formula; space group; case; theory; result
orthorhombic HfWO4(010) surface; Pmn2_1; film thickness 9.8 Å; DFT-r2SCAN; surface energy per unit area 1.34 J/m^2
monoclinic Al6Sb5As; Pm; tellurium dopant on an antimony site (site 2 of 5), 1 of 10 replaced; DFT-PBEsol; "cell length a 7.486 Å; b 4.320 Å; c-axis length 10.49 Å; mean distance between the dopant and its 4 nearest neighbours 2.744 Å; relative change in volume per atom 0.237 %"